Calculations on the WMo4C5(010) surface [Amm2, No. 38] (14.5 Å film) with r2SCAN meta-GGA yield a density of states within about 0.2 eV of the Fermi level of 0.314 states/eV per atom. With rSCAN, we obtain for the ZrNiGe2(100) surface [Pmn21, No. 31] (7.9 Å film) a density of states within about 0.2 eV of the Fermi level of 0.494 states/eV per atom. Calculations on an isolated sheet of Mo4ReS10 [Cm, No. 8] (2 layers) with vdW-DF-cx yield a density of states within about 0.2 eV of the Fermi level of 0.375 states/eV per atom. Calculations on an isolated sheet of Fe2PCl [P4mm, No. 99] (1 layer) with DFT-LDA yield a density of states within about 0.2 eV of the Fermi level of 0.602 states/eV per atom, a spin polarisation near the Fermi level of 10.43 % and a largest spin moment on one atom of 2.453 μB.